Task: estimate the rev-vdW-DF2 result for Al(acac)Cl adsorbed on Al/Cu-terminated θ-CuAl2(101) (acac: acetylacetonate).
Answer: maximum C-O bond length within the adsorbate 1.48 angstrom and d_Al–Cl of the adsorbed species 2.12 angstrom